HSE06 on r2SCAN geometries gives a Zn atom (neighbours O at 1.84, 1.90 and 1.97 Å; nearest metal Ga at 3.14 Å; 2.07 Å from the defect) at an O vacancy (charge +1; the missing O was bonded to 2 Ga and 1 Zn; nearest metals Ga at 1.8 Å, Zn at 2.1 Å, Ga at 2.7 Å, Zn at 3.1 Å and Zn at 3.6 Å) in low-density a-InGaZnO₄ model with ρ = 5.24 g·cm⁻³ (remark: not checked against measurements; a learned potential made the glass; the isotropic part lacks core polarization; this form is never the stable one in HSE06) an isotropic part of the ⁶⁷Zn hyperfine interaction of 11.4 MHz, a principal ⁶⁷Zn hyperfine coupling constant of smallest magnitude of 7.0 MHz, a ⁶⁷Zn HFC tensor principal value of intermediate magnitude of 8.2 MHz and a largest-magnitude ⁶⁷Zn A-tensor principal component of 19.0 MHz.